First-principles data

At the r²SCAN+rVV10 level, the (001) surface of RbAl6O2N5 (P-4m2) (remark: may be polar) shows a surface formation energy of 2.60 J m⁻². At the DFT-r2SCAN level, NaIr5Zn2Al2As (P4/nmm) shows a mean specific surface energy of the Wulff polyhedron of 0.62 J m⁻², an area fraction of the dominant facet family in the Wulff shape of 76 %, a particle flatness (Wulff model) of 6.3, an elongation ratio of the Wulff shape of 1, a sphericity of the equilibrium crystal shape of 0.55 and a nanoparticle formation energy (size 5 nm) of -0.463 eV atom⁻¹.